DFT results

β-Si$_3$N$_4$(0001) surface with 6.0 NH$_2$ and 6.0 NH groups per nm², surface N atom (bonded to 2 Si, and to Si of the adsorbate; 1.3 Å below the adsorbate-free surface's top heavy atom) beside the adsorbed product of the step N-H* + N-SiCl3* → (N)2SiCl2* + HCl (earlier: SiCl4 binds at N-H and loses Cl as HCl), surface coverage 0.67 nm⁻²
functional: r2SCAN ΔSCF on r2SCAN+rVV10 geometries
remark: its lab check passed, but had no case like this; the product may have lower forms
N 1s XPS binding energy referred to the vacuum level of the surface before adsorption and calibrated to a single measured peak: 401.44 eV
E$_B$(N 1s) − E$_B$(substrate N 1s): 1.02 eV
initial-state component of the N 1s binding energy shift with respect to the substrate line: 1.00 eV
final-state term of ΔE$_B$(N 1s) relative to the substrate peak: 0.02 eV

amorphous SiO2 with 4.1 Si-CH3 per nm², N atom (in a molecule with no bond to the surface; bonded to C and N) of intact adsorbed 1,2,4-triazole, coverage 0.69 per nm²
functional: r2SCAN ΔSCF on r2SCAN+rVV10 geometries
remark: its lab check passed, but had no case like this; one small patch, and a learned potential made the glass
N 1s XPS binding energy referred to the vacuum level of the surface before adsorption and calibrated to a single measured peak: 404.08 eV